First-principles data

Q: What does r2SCAN+rVV10 give for Pca2₁ ZrO2 with 6.25% Y on cation sites, compensated by vacancies on 1.56% of O sites (coherent with the (111) plane of the polar phase at 0% biaxial strain, in its own most stable orientation, one SQS supercell (Zr30Y2O63))?
A: The effective coordination of Y atoms is 6.4, the mean bond length around Y is 2.261 Å, the effective coordination of Zr atoms is 6.6, the mean bond length around Zr is 2.144 Å, the effective coordination of O atoms is 3.4 and the mean bond length around O is 2.148 Å.

Q: What does r2SCAN+rVV10 give for yttrium-doped tetragonal Hf0.5Zr0.5O2 (space group P42/nmc) with Y on 12.5% of its cation sites and compensating vacancies on 3.12% of its O sites (coherent with the (001) plane of the polar phase at -2% biaxial strain, in its own most stable orientation, one SQS supercell (Hf14Zr14Y4O62))?
A: The effective coordination of Y atoms is 7.8, the mean bond length around Y is 2.313 Å, the effective coordination of Hf atoms is 6.6, the mean bond length around Hf is 2.128 Å, the effective coordination of Zr atoms is 6.8 and the mean bond length around Zr is 2.149 Å.

Q: What does r2SCAN+rVV10 give for Pca2₁ HfO2 with 6.25% Y on cation sites, compensated by vacancies on 1.56% of O sites ((001) film, in-plane biaxial strain -1%, a single quasi-random Hf30Y2O63 configuration)?
A: The effective coordination of Y atoms is 6.4, the mean bond length around Y is 2.245 Å, the effective coordination of Hf atoms is 6.7, the mean bond length around Hf is 2.122 Å, the effective coordination of O atoms is 3.4 and the mean bond length around O is 2.125 Å.

Task: estimate the r2SCAN+rVV10 result for monoclinic (P21/c) ZrO2 where Y and Ce occupy 12.5% and 6.25% of the cation sites and compensating vacancies occupy 3.12% of the O sites (zero stress, one Zr26Y4Ce2O62 special quasirandom structure (SQS)).
Answer: effective coordination of Y atoms 6.6, mean bond length around Y 2.279 Å, effective coordination of Zr atoms 6.5, mean bond length around Zr 2.136 Å, effective coordination of Ce atoms 6.7 and mean bond length around Ce 2.272 Å